First-principles data

crystal; symmetry; case; theory; remark; result
gas-phase reaction [GaMeCl2]2 → 2 GaMeCl2; -; -; ωB97M(2)//PBE0-D3(BJ); -; dissociation enthalpy at 298 K 101.8 kJ/mol
α-cristobalite SiO2(101) with 4.9 F per nm²; -; "etch step (*O)SiF3 + HCl(g) → *OH + SiClF3(g) (HCl breaking the last Si-O back bond; once the site has reacted with 2 HF), 1.63 nm² cell"; RPBE//r2SCAN+rVV10; not checked against measurements; "adsorption energy before reaction (negative if bound) 0.08 eV; reaction energy (from the separated reactants to the separated products) 0.01 eV; reaction energy (from the separated reactants to the separated products, at the best site found) -0.08 eV; reaction energy (from the separated reactants to the adsorbed products, before desorption) 0.23 eV; desorption energy of the gaseous product -0.22 eV"
bare m-HfO2(-111) surface; -; "C atom (in C2H6N; bonded to 3 H and N; C-N 1.46 Å) of reacted SiMe2(NMe2)2 (split into C4H12NSi (on Hf and O) and C2H6N (on Hf)), at a coverage of 0.76/nm²"; PBEsol ΔSCF on r2SCAN+rVV10 geometries; "its lab check passed, but had no case like this; other products may be lower"; core-level C 1s binding energy (from the vacuum level of the adsorbate-free surface, calibrated to one measured line) 290.22 eV
gaseous CuC9H19N2O in the saturated vapor over solid Cu2(C9H19N2O)2 (C9H19N2O has SMILES CCOC(=NC(C)C)[N-]C(C)C); -; P21/c molecular crystal with 2 formula units in the primitive unit cell; r2SCAN-D4//rev-vdW-DF2; "the same calculation in rev-vdW-DF2 missed its lab check on differences between like compounds; melting and decomposition are ignored; this method overstates metal-organics' vapor pressures, on average over tenfold; a very soft mode may overstate the entropy and pressure"; mole fraction (at the temperature where the vapor pressure is 1 Torr) 8.3e-27
surface reaction Ta(NH2)I(ads) → Ta(HI)(NH)(ads) on N-terminated ε-TaN(10-11); -; -; optB88-vdW//rev-vdW-DF2; this method puts whole depositions too far uphill; reaction energy (each species adsorbed separately) 1.75 eV
a-InGaZnO4 model prepared by cooling at 270 K/ps; -; "Ga atom (bonded to 4 O; 3.85 Å from the defect) at interstitial H (charge +1; as a hydroxyl; nearest metals Zn at 2.3 Å, In at 2.5 Å, Zn at 2.8 Å, In at 2.9 Å and Zn at 3.1 Å)"; DFT-r2SCAN; "such values missed their lab check; a learned potential made the glass"; "quadrupole coupling C_Q of ⁷¹Ga 12.7 MHz; field-gradient asymmetry η 0.81"
rhodium aluminide; Pm-3m; randomly placed interstitial C atoms, concentration of 6.1 per 100 host sites, no thermal vibrations, isotropic average; r2SCAN + Kubo-Greenwood on PBEsol geometries; "not checked against measurements; over 15% unsure, as the sampled cells differ; a cell changed shape, which a film might not allow"; "residual resistivity 86.4 μΩ cm; residual resistivity per defect concentration 14 μΩ cm per % of sites"
cyclo[CH2CH2CH2CH2CH]* to cyclo[CH2CH2CH2CHCH]* + H* over Si-terminated C54-TiSi2(111); -; -; harmonic transition-state theory on r2SCAN+rVV10//rev-vdW-DF2; the same calculation in rev-vdW-DF2 missed its lab check on barriers; "log10 of the forward rate constant in s⁻¹ (200 °C) 0.4; log10 of the forward rate constant in s⁻¹ (300 °C) 2.6; log10 of the forward rate constant in s⁻¹ (400 °C) 4.2; log10 of the backward rate constant in s⁻¹ (300 °C, per site at unit coverages) 5.8"
the gas-phase reaction SeH(SMe) → SeH + SMe; -; -; r2SCAN-D4//PBE0-D3(BJ); not checked against measurements; bond dissociation enthalpy at 298 K 227.3 kJ/mol
pair of neutral Rb and Ag atoms in vacuum; -; lowest of the calculated electronic states; scalar-relativistic r2SCAN; -; "energy of the next electron configuration found above the lowest (0.3 Å apart) 0.37 eV; energy of the next electron configuration found above the lowest (0.35 Å apart) 0.53 eV; energy of the next electron configuration found above the lowest (0.45 Å apart) 0.07 eV; energy of the next electron configuration found above the lowest (0.5 Å apart) 0.15 eV; energy of the next electron configuration found above the lowest (0.6 Å apart) 0.21 eV; energy of the next electron configuration found above the lowest (0.7 Å apart) 0.18 eV"
gaseous AlF(OH); -; name: fluoro(hydroxo)aluminium; binary-encounter-Bethe (BEB) theory on Hartree-Fock orbitals with an ωB97M-V threshold; not checked against measurements; "peak total electron-impact ionization cross section 5.28 Å²; electron energy at the peak of the ionization cross section 86 eV"
the second transition state in the aqueous cleavage of the Ge-N bond of Ge(OH)3-NH2 (a cluster model of the oxidised surface of a nitride of Ge) by HF2⁻; -; "3 further explicit waters, etchant at 1 mol/L, associative path; at this point: Ge-F forms"; ωB97M-V/SMD//B3LYP-D4; -; "Ge-N Wiberg bond order (bond to the leaving group) 0.45; intrinsic atomic orbital charge on the central Ge 1.72 e; intrinsic atomic orbital charge on the leaving N -0.75 e; Ge-F Wiberg bond order (forming bond) 0.14"
pristine Si(001)(2×1); -; "band of the skeletal bend at C bonded to four Si (mixed with the motion of the slab's own bonds; one mode per cell) at the reacting site after the step Si2H6(g) → Si2H5* + H* (at the two atoms of one dimer (bare Si and bare C)), A_cell = 2.4 nm²"; DFT-PBEsol; the product may have lower forms; harmonic wavenumber 589 cm-1
(10-10) surface of β-Si3N4 covered by 4.5 NH2 and 4.5 NH per nm²; -; reaction N-H* + Hf(NMe2)4 → N-Hf(NMe2)3* + HNMe2 (first ligand exchange), lateral cell area of 1.32 nm²; transition-state theory on ωB97M-V//r2SCAN+rVV10; r2SCAN+rVV10 missed its lab check on barriers; "log10 of the rate constant of crossing the barrier in s⁻¹ (from the adsorbed state, 100 °C) 8.3; log10 of the rate constant of crossing the barrier in s⁻¹ (from the adsorbed state, 200 °C) 9.3; log10 of the rate constant of crossing the barrier in s⁻¹ (from the adsorbed state, 300 °C) 9.9; log10 of the rate constant of crossing the barrier in s⁻¹ (from the adsorbed state, 400 °C) 10.3"
the aqueous cleavage of the Si-N bond of Si(NH2)2(OH)-NHSiH3 (a cluster model of silicon nitride) by HF; -; 3 further explicit waters, etchant at 1 mol/L, associative path; DLPNO-CCSD(T)/CBS//B3LYP-D4 plus ωB97M-V/SMD solvation; this method missed its lab check; "Gibbs energy of the fourth transition state relative to the separated reactants (Si-F forms, 25 °C) -4.2 kJ/mol; Gibbs energy of the fourth intermediate relative to the separated reactants (adduct, 25 °C) -63.5 kJ/mol; Gibbs energy of the fifth intermediate relative to the separated reactants (adduct, 25 °C) -13.6 kJ/mol; Gibbs energy of the sixth transition state relative to the separated reactants (H transfer, 25 °C) -6.6 kJ/mol; Gibbs energy of the sixth intermediate relative to the separated reactants (adduct, 25 °C) -7.5 kJ/mol; Gibbs energy of the product complex relative to the separated reactants (25 °C) -87.6 kJ/mol"
reaction cyclo[C(CCH2)CCHCHCH]* → cyclo[C(C)CCHCHCH]* + CH2* on Ni/Si-terminated NiSi(111); -; -; optB88-vdW//rev-vdW-DF2; "not checked against measurements; the surface itself rearranges"; reaction energy (each species adsorbed separately) 0.10 eV
amorphous SiBCN with 8% H (modelled as Si28B24N54C8H10); -; reaction B-N + HF → B-F + H-N of one molecule with one B-N bond, at one 1.44 Å bond picked for a low transition state, with the attacked B bonded to 3 N, and the leaving N to 1 H, 1 B and 1 Si at angles of 116° and 118° to the bond; r2SCAN+rVV10; "this method missed its lab check on reaction energies; the glass is a bond-switching model; this glass's gap and easiest reactions may be those of defects; the attacked bond doesn't fully break"; reaction energy (from the free gas and the empty glass, negative if favourable) -1.08 eV
gaseous Rh(MeCp)(C2H4)2⁺; -; doublet, cation of: bis(ethylene)(methylcyclopentadienyl)rhodium; ωB97X-D3(BJ); -; Hirshfeld spin population on each ethylene ligand 0.09
amorphous 1:3:2 indium-gallium-zinc oxide; -; "Ga atom (bonded to 5 O; to 4 O without the defect; 3.53 Å from the defect) at interstitial H (charge -1; as H on metal; nearest metals In at 1.8 Å, Zn at 2.2 Å, Zn at 2.9 Å, Zn at 2.9 Å and Ga at 3.1 Å)"; LAK on r2SCAN geometries; "such values missed their lab check; a learned potential made the glass; usually not the lowest form at this charge; includes a lasting rearrangement of the glass; the sign means little, as η is near 1"; quadrupole coupling C_Q of ⁷¹Ga -20.2 MHz
aluminum; Fm-3m; Zn on Al's site at the coherent twin boundary on (111); RPBE on rescaled r2SCAN geometries (VASP); not checked against measurements; "segregation energy (on the site nearest the fault plane, negative if bound) 0.002 eV; segregation energy (on the lowest site near the fault, negative if bound) -0.007 eV"
Mo substituting for Si at the coincidence interface of tetragonal MoSi2(110) with Ti(0001); -; substituting on the most compressed Si site, one antisite atom per 0.71 nm², matched at 4:9 surface cells, rotated by 0.1°, Ti strained by 2.8% and 2.5%; DFT-r2SCAN; "not checked against measurements; an idealized interface, with no sites tried inside the Ti; a lower, rearranged form isn't counted"; segregation energy from a substitutional site in bulk MoSi2 (negative if bound) -2.12 eV
wurtzite gallium nitride; P6_3mc; chromium dopant on a gallium site, charge +1, spin 1, about C3v symmetry, nucleus: N with 1 Cr at 1.88 Å and 3 Ga at 1.99 Å, 1.88 Å from the atom with the most spin, mean of 4 alike; r2SCAN on HSE06 geometries; -; "quadrupole coupling eQVzz/h of ¹⁴N 0.07 MHz; net spin on the atom (in its Voronoi cell) -0.013 electrons"
clean Si0.5Ge0.5(001) 2x1; -; reaction AsH3(g) → AsH2* + H* (dissociative adsorption) at the two atoms of one dimer (bare Si and bare Si), lateral cell area of 2.46 nm²; HSE06-D3(BJ)//r2SCAN+rVV10; "r2SCAN+rVV10 missed its lab check on barriers; one random arrangement of the alloy"; "activation barrier (from the adsorbed state) 0.78 eV; transition-state energy (relative to the separated reactants) -0.47 eV; reverse barrier 2.05 eV"
noncentrosymmetric orthorhombic Pca2₁ polymorph of Hf0.5Zr0.5O2; -; -1% biaxial strain relative to the polar phase's (001) plane, lowest-energy orientation for this phase, one Hf16Zr16O64 SQS cell; DFT-r2SCAN; not checked against measurements; "shortest edge of the pseudocubic cell 5.000 Å; middle edge of the pseudocubic cell 5.110 Å; longest edge of the pseudocubic cell 5.214 Å"